Computed values

We ran PBEsol on the neutral Cd self-interstitial (Cd_i) in Cd2 S5 Se1 Zn4 (Cm) (36-atom host supercell) and found that its calculated widest band gap in the vicinity of the Fermi level is 0.394 eV and its calculated energy gap between occupied and unoccupied states is 0.000 eV.